Computed values

loss of one O atom from adsorbed MoOCl₃ to the Mo(110) surface, leaving MoCl₃* and O*, at an oxygen precoverage of 10.7 atoms per nm², 1.12 nm² cell; harmonic transition-state theory on RPBE//rev-vdW-DF2 (remark: the layer has a lower arrangement that the search missed; the barrier may be far too high, as the path may not begin at the reactant's lowest pose; the layer rearranges into a higher form than its reference, and a lower one may exist; only an estimate, as no saddle converged; may be too fast, as any rise to the separated fragments isn't counted); log10(s_r) at 300 °C, with s_r the reactive sticking coefficient without blocking by the layer -17.8